an O vacancy near the interface of orthorhombic Hf0.5Zr0.5O2(100) on amorphous SiO2, 1.8 Å into the orthorhombic Hf0.5Zr0.5O2 from interface 2, at a site bonded to 1 Hf + 2 Zr by r²SCAN (remark: one site in one model; shallow levels aren't counted) => stable charge state (EF at VBM of orthorhombic Hf0.5Zr0.5O2) 2 e, lowest-energy charge state with the Fermi level at the conduction-band minimum of orthorhombic Hf0.5Zr0.5O2 -2 e